Computed values

When Bi3 cluster adsorbed on clean NiAl(110) (most stable isomer lying flat on the surface) is calculated with r2SCAN+rVV10, the shortest Bi-Bi distance in the cluster is 3.23 Å, the shortest bond length to surface Ni is 2.62 Å, the Bader charge transfer from the cluster to the support (positive when the cluster loses electrons) is -0.42 e, the μ_spin(cluster), Hirshfeld is 0.0 μ_B and the adhesion energy of the cluster to the support, without cluster relaxation energy (positive = attractive) is 7.92 eV. When an adsorbed Bi5 cluster on the basal plane of monolayer 1T-PtSe₂ (most stable isomer lying flat on the surface) is calculated with r2SCAN+rVV10, the shortest Bi-Bi distance in the cluster is 2.87 Å, the shortest bond length to surface Se is 3.28 Å, the Bader charge transfer from the cluster to the support (positive when the cluster loses electrons) is 0.45 e, the μ_spin(cluster), Hirshfeld is 0.7 μ_B and the adhesion energy of the cluster to the support, without cluster relaxation energy (positive = attractive) is 1.35 eV. We ran r2SCAN+rVV10 on Bi_4 adsorbed on pristine CoSi₂(111) with an outermost Si-Co-Si trilayer (most stable isomer lying flat on the surface) and found that its shortest Bi-Bi distance in the cluster is 3.17 Å, its shortest bond length to surface Co is 2.67 Å, its Bader charge transfer from the cluster to the support (positive when the cluster loses electrons) is 0.62 e, its μ_spin(cluster), Hirshfeld is 0.0 μ_B and its adhesion energy of the cluster to the support, without cluster relaxation energy (positive = attractive) is 9.90 eV.